Calculated properties

freestanding ZrO2 membrane with (100) faces and 8 cation layers, derived from the tetragonal P42/nmc polymorph, hkl in the 3.6 × 3.6 × 5.2 Å cell setting, O → 2 F substitution at a coverage of 2 per 37 Å² on each surface by r²SCAN+rVV10 (remark: not checked against measurements) → effective coordination number in cation layer 1 (counted from the surface, mean of both faces) 5.3, effective coordination number in cation layer 2 (counted from the surface, mean of both faces) 7.0, effective coordination number in cation layer 3 (counted from the surface, mean of both faces) 6.9, effective coordination number in cation layer 4 (counted from the surface, mean of both faces) 6.7